Relaxed structures from a DFT study of an ordered monolayer of the amine C8H19N (R-NH2 → RNH2*, R = octyl) on bare Ta(110)

They can include metastable forms, forms that only their symmetry keeps from distorting, and reference structures, such as a clean host or a free molecule. Many lattices were held, and may come from another functional. Learned potentials proposed many of the starting structures, and made any amorphous part.

A slab (16 C, 38 H, 2 N and 20 Ta atoms), relaxed in rev-vdW-DF2 with the first 10 atoms held:
76
Lattice="6.6556 5.3786 0 -3.8032 2.6893 0 0 0 36" pbc="T T F"
Ta -1.902 1.345 1
Ta 0.951 1.345 1
Ta 0 4.034 1
Ta 2.852 4.034 1
Ta 1.902 6.723 1
Ta 0 0 3.329
Ta -0.951 2.689 3.329
Ta 1.902 2.689 3.329
Ta 0.951 5.379 3.329
Ta 3.803 5.379 3.329
Ta 0.959 1.359 5.648
Ta -0.002 4.032 5.635
Ta 1.898 6.722 5.634
Ta 4.742 6.713 5.644
Ta 2.857 4.034 5.682
Ta -0.034 0.037 7.837
Ta 0.922 5.393 7.842
Ta -0.973 2.683 7.852
Ta 1.919 2.684 8.12
Ta 3.811 5.368 8.123
H 3.155 6.765 10.28
N 1.677 2.551 10.447
N 3.514 5.801 10.427
H 0.969 1.801 10.492
H 1.181 3.439 10.611
H 2.699 5.249 10.723
H -1.199 0.897 11.005
H -0.121 5.498 11.013
C 2.765 2.344 11.43
H -0.849 3.945 11.479
C 4.56 5.819 11.469
H 4.824 4.775 11.712
H -2.753 2.26 12.412
H 2.196 3.993 12.69
C 4.142 6.598 12.714
C 2.443 2.918 12.807
H 3.201 6.176 13.123
H 1.527 2.44 13.206
H -0.509 1.659 13.385
H 0.709 5.878 13.391
C -1.444 1.237 13.803
C -0.227 5.472 13.825
H -0.031 4.402 14.03
H 5.456 5.577 14.102
H -2.091 3.079 14.741
H 3.05 4.577 14.906
C -1.853 2.038 15.039
C 3.269 3.515 15.131
H 3.861 6.999 15.449
H 2.337 3.104 15.567
H 0.149 2.478 15.726
H 1.516 6.535 15.74
C -0.789 2.053 16.136
C 0.579 6.132 16.174
H -0.547 1.012 16.426
H 0.79 5.074 16.423
H -1.447 3.884 17.088
H 3.82 5.267 17.192
C -1.2 2.844 17.377
C 4.043 4.214 17.45
H -2.136 2.417 17.789
H 3.107 3.807 17.881
H 0.797 3.302 18.06
H 2.27 7.283 18.081
C -0.131 2.861 18.471
C 5.142 4.177 18.512
H 0.124 1.821 18.746
H 1.567 5.816 18.769
H -0.814 4.677 19.471
H 4.547 6.004 19.548
C -0.56 3.633 19.718
C 4.77 4.949 19.778
H -1.451 3.176 20.18
H 3.873 4.518 20.254
H 0.237 3.652 20.478
H 5.583 4.931 20.52

A slab (16 C, 38 H, 2 N and 20 Ta atoms), relaxed in rev-vdW-DF2 with the first 10 atoms held:
76
Lattice="-6.6556 2.6893 0 -0.9508 -5.3786 0 0 0 36" pbc="T T F"
Ta -2.852 -4.034 1
Ta -6.656 -1.345 1
Ta -3.803 -1.345 1
Ta -0.951 -1.345 1
Ta -4.754 1.345 1
Ta -4.754 -2.689 3.329
Ta -1.902 -2.689 3.329
Ta -5.705 0 3.329
Ta -2.852 0 3.329
Ta 0 0 3.329
Ta -4.752 1.342 5.638
Ta -2.842 -4.041 5.661
Ta -6.658 -1.354 5.656
Ta -3.795 -1.336 5.654
Ta -0.955 -1.339 5.668
Ta -4.733 -2.707 7.826
Ta -5.716 0.014 7.842
Ta -1.896 -2.703 7.871
Ta -0.952 -5.36 8.105
Ta -2.848 -0.008 8.1
H -6.274 -2.425 10.333
H -3.421 -1.288 10.373
N -2.975 -0.355 10.43
N -7.305 -2.455 10.465
H -0.681 -3.083 10.68
H -2.011 -0.503 10.749
H -6.56 2.046 10.963
H -4.401 -3.795 11.065
H -4.784 0.424 11.098
C -1.08 -3.958 11.237
H -2.177 -3.869 11.162
C -3.71 0.542 11.342
C -7.282 -1.246 12.693
H -6.176 -1.231 12.739
C -3.44 0.307 12.827
H -0.851 -1.798 12.97
H -2.346 0.284 13.001
H -3.82 -0.686 13.138
H -0.94 -4.868 13.203
H -4.696 -2.988 13.264
H -2.299 -2.732 13.357
C -1.195 -2.737 13.452
H -5.161 1.387 13.574
C -4.06 1.412 13.679
C -0.814 -2.718 14.933
H -6.367 -0.029 15.032
H -1.05 -0.59 15.226
C -3.686 1.368 15.159
H -3.534 -4.018 15.258
H -1.155 -3.66 15.406
H -4.868 -1.888 15.454
H -2.497 -1.532 15.593
H -4.036 0.418 15.61
C -1.395 -1.531 15.698
H -6.311 -2.826 15.84
C -5.208 -2.827 15.936
C -1.024 -1.518 17.181
H -6.578 1.152 17.285
C -4.83 -2.793 17.416
H -2.172 -4.766 17.461
H -3.727 -2.803 17.518
H -5.042 -0.658 17.63
H -1.384 -2.45 17.659
H -2.681 -0.299 17.839
C -1.581 -0.317 17.942
H -4.236 1.663 17.917
H -6.496 -1.568 18.028
C -5.397 -1.573 18.14
C -1.197 -0.316 19.42
H -0.102 -0.294 19.546
C -5.025 -1.515 19.619
H -3.933 -1.47 19.754
H -1.566 -1.223 19.926
H -1.613 0.556 19.949
H -5.461 -0.632 20.113
H -5.387 -2.409 20.155

A slab (16 C, 38 H, 2 N and 20 Ta atoms), relaxed in rev-vdW-DF2 with the first 10 atoms held:
76
Lattice="6.6556 5.3786 0 -3.8032 2.6893 0 0 0 36" pbc="T T F"
Ta -1.902 1.345 1
Ta 0.951 1.345 1
Ta 0 4.034 1
Ta 2.852 4.034 1
Ta 1.902 6.723 1
Ta 0 0 3.329
Ta -0.951 2.689 3.329
Ta 1.902 2.689 3.329
Ta 0.951 5.379 3.329
Ta 3.803 5.379 3.329
Ta 0.95 1.342 5.636
Ta -1.895 1.357 5.638
Ta 2.855 4.036 5.634
Ta 0 4.034 5.684
Ta 1.892 6.714 5.65
Ta 1.927 2.676 7.839
Ta 3.819 5.396 7.843
Ta 2.867 8.055 7.859
Ta -0.956 2.663 8.118
Ta 0.927 5.399 8.124
N -0.816 2.642 10.444
N 1.224 5.532 10.448
H 2.021 6.192 10.437
H 0.202 2.788 10.545
H -1.284 3.546 10.619
H 1.619 4.599 10.638
H 3.047 2.801 11.15
H 4.304 6.784 11.121
H -0.739 0.679 11.155
C -1.296 1.609 11.381
H 3.911 4.316 11.427
C 0.221 5.908 11.466
C -1.158 2.023 12.845
H 0.823 4.34 12.806
C 0.586 5.42 12.865
H -1.68 2.991 12.986
H -0.092 2.211 13.082
H 1.518 5.917 13.202
H 2.351 2.471 13.541
H 3.896 6.114 13.505
H 5.513 5.448 13.793
C 4.921 6.385 13.828
C 3.288 2.938 13.905
H 3.068 4.015 14.014
H 0.101 3.964 15.136
C -1.79 1.534 15.262
H -2.348 2.492 15.263
C -0.149 5.034 15.264
H -0.767 1.778 15.61
H 0.779 5.517 15.63
H 3.215 5.653 15.849
H 1.645 1.974 15.983
C 2.566 2.485 16.328
H 4.799 5.026 16.329
C 4.202 5.956 16.25
H 2.295 3.55 16.446
H 3.423 7.498 17.545
H -0.54 3.538 17.56
C 4.005 6.56 17.64
C -0.814 4.603 17.681
H 0.112 5.115 18.01
H -1.67 1.473 18.064
H 2.326 5.312 18.155
H 1.018 1.51 18.471
C 3.286 5.623 18.61
H 3.878 4.696 18.729
C 1.936 2.046 18.779
H 1.646 3.107 18.883
H 2.417 7.165 19.885
C 3.024 6.248 19.978
H -1.095 3.141 20.055
C -1.383 4.203 20.127
H -0.498 4.762 20.475
H 3.966 6.526 20.478
H 2.486 5.556 20.644
H 1.644 1.598 20.903

A slab (8 C, 19 H, 1 N and 12 Ta atoms), relaxed in rev-vdW-DF2 with the first 6 atoms held:
40
Lattice="4.754 2.6893 0 -3.8032 2.6893 0 0 0 36" pbc="T T F"
Ta -1.902 1.345 1
Ta 0.951 1.345 1
Ta 0 4.034 1
Ta 0 0 3.329
Ta -0.951 2.689 3.329
Ta 1.902 2.689 3.329
Ta -0.008 4.026 5.647
Ta 0.949 1.345 5.656
Ta -1.892 1.358 5.677
Ta 1.891 2.686 7.864
Ta 0.933 5.345 7.855
Ta -0.922 2.737 8.129
H -1.887 1.749 10.357
N -1.116 2.436 10.438
H -0.285 1.896 10.715
H 1.684 1.503 10.964
H 0.238 4.792 11.189
C -1.443 3.465 11.453
C -0.229 4.202 12.002
H -1.985 2.993 12.293
H 0.526 3.464 12.333
H 2.372 3.085 12.879
H -0.112 1.29 13.123
C 3.171 2.388 13.193
C -0.45 0.505 13.825
H 2.716 1.741 13.968
H -3.38 2.534 13.988
H -1.756 1.752 15.027
H 0.483 2.859 15.082
C -0.84 1.144 15.159
H 1.197 1.427 15.831
C 0.26 2.015 15.766
H 3.64 3.034 15.874
H -1.023 3.142 17.093
H 1.256 4.284 17.091
C -0.084 2.559 17.153
C 1.024 3.428 17.748
H -0.299 1.713 17.831
H 1.956 2.85 17.874
H 0.743 3.826 18.735

A slab (8 C, 19 H, 1 N and 12 Ta atoms), relaxed in rev-vdW-DF2 with the first 6 atoms held:
40
Lattice="4.754 2.6893 0 -3.8032 2.6893 0 0 0 36" pbc="T T F"
Ta -1.902 1.345 1
Ta 0.951 1.345 1
Ta 0 4.034 1
Ta 0 0 3.329
Ta -0.951 2.689 3.329
Ta 1.902 2.689 3.329
Ta -1.899 1.35 5.657
Ta 0.942 1.336 5.671
Ta 0.007 4.045 5.654
Ta -0.941 2.728 7.864
Ta 1.9 2.693 7.861
Ta 0.944 5.364 8.121
N 0.031 0.158 10.441
H 0.687 0.943 10.551
H 3.842 3.218 10.623
H 1.471 3.501 10.73
C 1.305 4.404 11.352
H -0.734 3.905 11.79
H -2.5 1.941 11.873
C 0.193 4.13 12.357
H 0.699 2.052 12.695
H 3.792 2.353 12.951
C 0.529 2.97 13.294
H -1.506 2.461 13.84
H 1.49 3.177 13.805
C -0.549 2.701 14.344
H 0.005 0.644 14.741
H -0.739 3.629 14.917
C -0.186 1.575 15.312
H 0.773 1.818 15.811
H 2.535 3.773 15.871
C -1.256 1.309 16.371
H 0.253 4.631 16.731
H -1.431 2.233 16.956
C 3.856 2.855 17.322
H 0.052 0.404 17.835
H 1.82 2.288 17.876
C 2.772 2.568 18.36
H 3.063 1.744 19.03
H 2.574 3.454 18.986

A slab (8 C, 19 H, 1 N and 12 Ta atoms), relaxed in rev-vdW-DF2 with the first 6 atoms held:
40
Lattice="4.754 2.6893 0 -3.8032 2.6893 0 0 0 36" pbc="T T F"
Ta -1.902 1.345 1
Ta 0.951 1.345 1
Ta 0 4.034 1
Ta 0 0 3.329
Ta -0.951 2.689 3.329
Ta 1.902 2.689 3.329
Ta 0.954 1.347 5.658
Ta -1.892 1.355 5.668
Ta -0.01 4.022 5.657
Ta 1.921 2.69 7.869
Ta 0.952 5.351 7.853
Ta -0.943 2.703 8.12
H -0.98 1.479 10.533
N -0.885 2.504 10.451
H 1.179 2.664 10.712
H -1.776 2.912 10.769
H 0.265 4.109 11.13
C 0.262 3.009 11.234
C 0.3 2.582 12.698
H 0.267 1.475 12.765
H 2.452 2.747 12.812
H -0.599 2.95 13.233
H 1.591 4.208 13.311
C 1.568 3.101 13.381
C 1.709 2.684 14.843
H 1.68 1.578 14.917
H 3.866 2.837 14.917
H -1.734 1.619 15.408
H 0.833 3.046 15.417
C 2.992 3.203 15.491
C 3.147 2.804 16.958
H -3.256 2.985 17.028
H -0.669 4.388 17.043
H -0.318 1.761 17.503
H 2.269 3.161 17.531
C -0.329 0.658 17.6
C -0.184 0.27 19.07
H 0.781 4.552 19.192
H 0.745 0.668 19.506
H 3.727 3.347 19.667

A slab (16 C, 38 H, 2 N and 28 Ta atoms), relaxed in rev-vdW-DF2 with the first 14 atoms held:
84
Lattice="-9.5081 2.6893 0 -0.9508 -5.3786 0 0 0 36" pbc="T T F"
Ta -2.852 -4.034 1
Ta -9.508 -1.345 1
Ta -6.656 -1.345 1
Ta -3.803 -1.345 1
Ta -0.951 -1.345 1
Ta -7.606 1.345 1
Ta -4.754 1.345 1
Ta -7.606 -2.689 3.329
Ta -4.754 -2.689 3.329
Ta -1.902 -2.689 3.329
Ta -8.557 0 3.329
Ta -5.705 0 3.329
Ta -2.852 0 3.329
Ta 0 0 3.329
Ta -9.511 -1.347 5.647
Ta -3.794 -1.34 5.648
Ta -4.762 1.339 5.643
Ta -2.845 -4.023 5.686
Ta -6.659 -1.352 5.654
Ta -0.944 -1.352 5.651
Ta -7.611 1.355 5.668
Ta -4.746 -2.699 7.846
Ta -8.556 -0.03 7.852
Ta -5.72 -0.035 7.864
Ta -2.866 0.008 7.885
Ta -0.028 -0.011 7.856
Ta -7.577 -2.683 8.111
Ta -1.875 -2.604 8.146
H -2.915 -3.508 10.378
N -7.626 -3.022 10.409
H -7.487 1.718 10.422
N -2.131 -2.836 10.457
H -6.796 -3.604 10.598
H -1.316 -3.389 10.759
H -5.992 -0.86 10.926
H -8.452 -1.191 11.009
H -3.153 -1.077 10.98
H -0.737 -0.535 11.102
C -7.776 -1.959 11.433
C -2.452 -1.785 11.46
C -6.455 -1.318 11.822
C -1.212 -1.055 11.959
H -5.75 -2.098 12.171
H -8.256 -2.381 12.335
H -2.976 -2.245 12.323
H -0.469 -1.791 12.326
H -7.385 0.485 12.568
H -4.907 0.931 12.575
H -3.236 -4.708 12.716
H -0.797 -4.137 12.832
C -6.671 -0.285 12.926
C -1.548 -0.07 13.083
C -5.397 0.4 13.416
C -1.276 -4.721 13.642
H -4.67 -0.368 13.745
H -7.168 -0.771 13.787
H -2.053 -0.614 13.907
H -10.03 -2.778 13.958
H -7.378 -3.264 14.235
H -4.922 -2.704 14.269
H -2.34 -3.046 14.512
H -9.405 0.232 14.506
C -5.675 1.37 14.564
C -1.577 -3.787 14.815
C -5.396 -3.274 15.092
C -9.843 -0.366 15.328
H -4.64 -4.01 15.428
H -6.149 0.815 15.395
H -2.029 -4.368 15.643
H -9.069 -1.109 15.607
H -6.489 -1.598 15.908
H -4.02 -0.986 15.974
C -5.723 -2.323 16.245
H -8.423 1.892 16.216
H -1.38 -1.404 16.251
C -0.606 -2.144 16.525
C -4.501 -1.575 16.774
C -8.861 1.271 17.016
H -6.192 -2.898 17.065
H -3.747 -2.277 17.166
H -1.035 -2.743 17.349
H -8.087 0.553 17.335
H -4.766 -0.88 17.587
H -9.079 1.929 17.871

A slab (16 C, 38 H, 2 N and 28 Ta atoms), relaxed in rev-vdW-DF2 with the first 14 atoms held:
84
Lattice="8.5572 8.0679 0 -3.8032 2.6893 0 0 0 36" pbc="T T F"
Ta -1.902 1.345 1
Ta 0.951 1.345 1
Ta 0 4.034 1
Ta 2.852 4.034 1
Ta 1.902 6.723 1
Ta 4.754 6.723 1
Ta 3.803 9.412 1
Ta 0 0 3.329
Ta -0.951 2.689 3.329
Ta 1.902 2.689 3.329
Ta 0.951 5.379 3.329
Ta 3.803 5.379 3.329
Ta 2.852 8.068 3.329
Ta 5.705 8.068 3.329
Ta 4.757 6.727 5.621
Ta -1.904 1.35 5.657
Ta 0.946 1.346 5.661
Ta 0.003 4.033 5.651
Ta 2.853 4.023 5.654
Ta 1.894 6.706 5.681
Ta 3.809 9.427 5.666
Ta 3.832 5.368 7.843
Ta -0.951 2.713 7.868
Ta 1.919 2.669 7.881
Ta 2.859 8.085 7.854
Ta 5.688 8.075 7.869
Ta 0.949 5.346 8.118
Ta 8.531 8.07 8.113
H 2.211 6.131 10.315
N -0.03 0.09 10.444
N 1.374 5.532 10.416
H -2.931 3.269 10.543
H -0.754 0.77 10.711
H 2.063 3.569 10.715
H 5.023 8.779 10.706
H 0.644 6.145 10.805
H 6.375 6.529 10.957
H -0.356 3.622 11.254
C 1.642 4.39 11.331
C 4.662 9.637 11.308
C 7.061 6.663 11.819
C 0.38 3.92 12.031
H 2.403 4.68 12.083
H 3.545 7.231 12.118
H 5.344 9.759 12.17
H 1.08 1.909 12.425
H 6.695 7.539 12.393
H -0.067 4.763 12.593
H 4.94 4.921 12.643
C 3.246 8.115 12.717
H -1.384 2.031 12.969
C 0.645 2.758 12.988
C 1.906 7.85 13.405
H 4.027 8.227 13.496
C -0.614 2.299 13.719
H 1.413 3.055 13.73
H 5.362 6.087 13.901
H 2.383 5.81 13.953
H 0.025 0.264 14.074
H -1.034 3.148 14.291
H -0.09 6.124 14.382
C 1.992 6.726 14.438
H 6.103 8.514 14.598
C -0.395 1.109 14.653
C 0.673 6.399 15.138
H 2.744 7.002 15.203
H 0.369 1.368 15.411
C 6.884 8.722 15.358
H 1.206 4.369 15.645
H 4.089 4.615 15.643
H 3.665 9.348 15.6
H -2.067 1.484 15.976
H -1.273 4.614 16.129
C 0.809 5.266 16.156
H 5.003 6.803 16.184
C 7.076 7.48 16.228
C -0.502 4.916 16.858
H 1.569 5.548 16.908
C 5.791 7.029 16.922
H 7.857 7.682 16.985
H 2.906 3.089 17.419
H 5.952 6.122 17.527
H -0.371 4.085 17.569
H 5.403 7.815 17.591

A slab (16 C, 38 H, 2 N and 28 Ta atoms), relaxed in rev-vdW-DF2 with the first 14 atoms held:
84
Lattice="0 8.0679 0 -6.6556 2.6893 0 0 0 36" pbc="T T F"
Ta -1.902 1.345 1
Ta -5.705 4.034 1
Ta -2.852 4.034 1
Ta 0 4.034 1
Ta -3.803 6.723 1
Ta -0.951 6.723 1
Ta -4.754 9.412 1
Ta 0 0 3.329
Ta -3.803 2.689 3.329
Ta -0.951 2.689 3.329
Ta -4.754 5.379 3.329
Ta -1.902 5.379 3.329
Ta -5.705 8.068 3.329
Ta -2.852 8.068 3.329
Ta -1.88 1.358 5.658
Ta -5.706 4.041 5.653
Ta -2.851 4.039 5.652
Ta -6.652 6.72 5.678
Ta -3.801 6.714 5.658
Ta -0.947 6.714 5.651
Ta -4.772 9.4 5.654
Ta -3.865 2.686 7.828
Ta -2.815 8.059 7.836
Ta -0.002 0.01 7.888
Ta -4.777 5.379 7.921
Ta -1.872 5.368 7.893
Ta -0.911 2.719 8.125
Ta -5.704 8.031 8.133
H -2.277 1.829 10.287
N -1.638 2.635 10.386
H -2.249 3.47 10.378
H -3.311 8.008 10.38
N -5.409 8.279 10.452
H -5.649 9.282 10.484
H -6.175 7.778 10.918
H -5.902 3.988 11.101
C -4.115 8.038 11.149
H -4.334 5.898 11.234
H -0.709 0.393 11.499
C -0.921 2.534 11.677
H -1.975 6.317 11.711
C -0.096 1.263 11.81
H -0.265 3.415 11.777
H -3.894 8.879 11.831
C -4.081 6.732 11.921
H -1.653 2.582 12.509
C -2.697 6.506 12.533
H -4.846 6.753 12.723
H -4.435 2.736 12.763
H -2.362 7.437 13.033
H -2.947 4.418 13.052
H -5.812 9.728 13.056
C -6.266 3.764 13.247
C -5.317 2.582 13.417
H -0.522 4.984 13.416
C -2.649 5.364 13.545
H -5.758 4.686 13.589
H -0.483 0.943 13.918
C -1.277 5.201 14.198
H -3.405 5.545 14.335
H -2.987 1.387 14.397
H -0.975 6.166 14.647
H -4.347 8.353 14.65
H -1.523 3.142 14.825
C -4.855 2.379 14.859
C -3.881 9.283 15.031
H -5.751 6.464 15.121
H -4.386 3.31 15.23
C -1.223 4.112 15.268
H -5.74 10.276 15.504
C -6.5 6.656 15.913
H -1.596 7.991 16.035
H -1.972 4.333 16.054
H -3 6.938 16.332
H -6.214 7.619 16.375
H -0.028 1.877 16.51
C -3.437 9.071 16.479
C -2.505 7.873 16.649
H -2.938 1.919 16.843
C -6.434 5.542 16.957
H -4.332 8.939 17.115
H -5.429 5.46 17.399
H -2.187 7.747 17.695
H -0.491 3.036 17.778
